Simulation summary

PtHgIn (P3m1) (P3m1 order with 33% unlike pairs) was studied in LAK (remark: doubtful: it includes the strain energy of another functional's geometry), where its energy per atom referenced to the P3m1-ordered phase with 67% unlike pairs equals -30.68 meV per atom.